We ran a collision-limit estimate on CCSD(T)//PBE0-D3(BJ) on the gas-phase reaction Hf(CF3)(OMe)3 → Hf(OMe)3 + CF3 (remark: not checked against measurements) and found that its log10 of an upper bound on the high-pressure rate constant in s⁻¹ at 200 °C is -17.1, its log10 of an upper bound on the high-pressure rate constant in s⁻¹ at 300 °C is -10.6 and its log10 of an upper bound on the high-pressure rate constant in s⁻¹ at 400 °C is -6.1.